Computed values

[LDA] Pb3SSeTe (space group P3m1) (remark: doubtful: the gap is so narrow that the bands may be inverted): hole mass (harmonic mean over directions) = 0.100 m_e
[r2SCAN+D3(BJ)] ordered Hf0.8Zr0.2S1.2Se0.8 (space group P3m1), at 0.5 GPa (remark: doubtful: the result may have an error that comes from the set-up or the analysis): mean electron effective mass = 0.64 m_e
[r2SCAN] Co7Ir5 (space group P3m1) (remark: not the ground state): net magnetic moment = 1.29 μB/atom
[DD-r2SCANH] MgSnSe2 (space group Pmc21), on the lattice of PbMgSe2: calculated band gap = 2.48 eV
[rev-vdW-DF2] SbPOCl8 (space group Pnma), at 1.5 GPa (remark: without LO-TO splitting): highest zone-center phonon frequency = 1105 cm-1
[PBEsol] RuPdPt6Ge4 (space group Pm): density of states within about 0.4 eV of the Fermi level = 0.323 states/eV per atom
[SCAN] Cr3Ge (space group Pm-3n), +1% uniaxial strain along [111]: volume = 11.6 Å³/atom
[r2SCAN] ordered Mg0.5Zn0.5O (space group C2/m), +3% biaxial strain in the (001) plane: hole mass (harmonic mean over directions) = 1.058 m_e, energy relative to the unstrained cell = 18.07 meV/atom, mean in-plane stress, positive in tension = 9.852 GPa